ruthenium gallium aluminum silicide (Ru2GaAlSi) [I4mm] by DFT (r2SCAN) => net moment 0.00 μB per atom
cesium actinium telluride (CsAcTe2) [Fd-3m] by hybrid DFT (HSE06) => calculated least direct gap 2.33 eV, calculated band gap with spin-orbit coupling 2.06 eV
yttrium palladium silicide (YPd2Si) [Pnma], (110) surface plane by DFT (PBEsol) => surface energy 1.53 J/m²
CuZn3B6O13 [Cm] by r2SCAN+U => calculated band gap 1.58 eV
Ra2FeCu3As4 [P42/mcm] by DFT (r2SCAN) => net moment 0.34 μB per atom
titanium chromium carbide (Ti2CrC3) [P63/mmc] by DFT (r2SCAN) => shear modulus 197 GPa, Young's modulus 475 GPa
Na3AsTe3 [P213] by r2SCAN+rVV10 => net moment 0.00 μB per atom
Ge2MoN4 [P-6m2] by r2SCANh => energy of formation -0.34 eV per atom